DFT results

compound, symmetry, method, result
trigonal As (arsenic), P-3m1, PBEsol+D3(BJ), mean density of states in a window of roughly ±0.2 eV centred on EF 0.147 states/eV per atom
orthorhombic Cd2 Mg1 S1 Te2, Imm2, HSE06 hybrid DFT, average volume per atom 30.8 Å^3/atom